Simulation summary

crystal, symmetry, case, method, remark, result
rhombohedral RbCrS2, R3m, -, MS-PBEl, -, total magnetic moment per atom 0.75 μB per atom
tetragonal SrAuSn2Si, I4mm, -, GGA-PBEsol, -, computed E_gap 0.00 eV
tetragonal Zn2SnSiP4, I-4, -, evGW0@r²SCAN, -, computed E_gap 2.11 eV
Rb4Li2BiSb, Amm2, "+3% uniaxial strain along [001], other dimensions held", r²SCAN, -, "strain energy 2.522 meV per atom; uniaxial stress (+ tensile, − compressive) 0.645 GPa"
tetragonal IrAlCu6, P4/mmm, -, WC, -, computed E_gap 0.00 eV
hexagonal K6AgAuO2, P-6m2, -, r²SCAN50, -, computed min. direct gap 4.290 eV
orthorhombic Nb5Mo, Cmmm, -1.2% [010] uniaxial strain, MACE-MPA-0 (machine-learned potential), without LO-TO splitting, highest phonon wavenumber at q = 0 (without LO–TO splitting) 224 1/cm
tetragonal Ba4CoCuAg2N2, I4/mmm, -, r²SCAN, without LO-TO splitting, highest phonon wavenumber at q = 0 (without LO–TO splitting) 783 1/cm
monoclinic LaSeO3H, P2_1/m, -, r²SCAN+D4, -, enthalpy of formation -1.67 eV atom⁻¹
HgGeF6, R-3, -, DD-r²SCANH, -, computed E_gap 7.66 eV
Pb2CdSSe2, P-3m1, -, PET-OMat-S (machine-learned potential), without LO-TO splitting, highest phonon wavenumber at q = 0 (without LO–TO splitting) 199 1/cm
tetragonal Mg2LaPt2, I4/mmm, -, PET-OMat-S (machine-learned potential), -, enthalpy of formation -0.91 eV atom⁻¹
monoclinic As4Se4Br3Cl, Cm, using the Sb4Se4Br3Cl cell parameters, PBEsol+D3(BJ), -, computed E_gap 0.66 eV
trigonal GaAl3Sb4, P3m1, -, PET-MAD-S 1.6 (machine-learned potential), -, V/N 29.4 A^3/atom
monoclinic LiGeTaO5, C2/c, -, r²SCAN+D3(BJ)-ATM, -, "relative permittivity ε_r (electronic contribution, averaged over directions) 3.821; n_∞ (orientational average) 1.955"
tetragonal CdIn2SiP4, I-42m, -, PET-OMAD-S (machine-learned potential), -, compression modulus 72 GPa